Computed values

| formula | system | functional | remark | Co 2p3/2 binding energy shift relative to the substrate peak [eV] |
|---|---|---|---|---|
| bare CoSi2(111), ending in a Si-Co-Si trilayer | surface Co atom (bonded to 7 Si, and to O of the adsorbate; 0.6 Å below the adsorbate-free surface's top heavy atom) beside reacted H2O2 (split into OH (on Si) and OH (on Co and Si)), coverage 0.91 per nm² | PBEsol ΔSCF on r2SCAN+rVV10 geometries | its lab check passed, but had no case like this; other products may be lower | -0.29 |
| bare Co(0001) | surface Co atom (bonded to 9 Co, and to C of the adsorbate; 0.1 Å above the adsorbate-free surface's top heavy atom; one of 6 alike) beside reacted AlMe3 (split into CH3Al (on Co) and 2 × CH3 (on Co)), coverage 1.19 per nm² | RPBE ΔSCF on r2SCAN+rVV10 geometries | its lab check passed, but had no case like this; other products may be lower; about the mean of a spin-split line | -0.10 |